| formula | symmetry | case | functional | K_0 [GPa] |
|---|---|---|---|---|
| ScCuSeS | No. 156 | - | r²SCAN | 83 |
| Mg3Li2Cl8 | No. 12 | - | r²SCAN | 28 |
| ScCuSi | P-62m | - | r²SCAN | 120 |
| Ti3SiN | Cmcm | - | r²SCAN | 189 |
| GeSi2O6 | No. 5 | - | r²SCAN | 42 |
| Ag2KCl3 | No. 71 | - | r2SCAN+rVV10 | 30 |
| HfK2TeO6 | No. 146 | no spin | r²SCAN | 73 |
| BaCaSn | Pnma | - | r²SCAN | 30 |
| GaVNbC | No. 164 | - | r²SCAN | 181 |
| cobalt blue (Al2CoO4) | - | - | r²SCAN | 212 |
| MgLiSbO4 | No. 74 | - | r2SCAN+rVV10 | 105 |
| Sn3Zr5O | No. 193 | - | r²SCAN | 130 |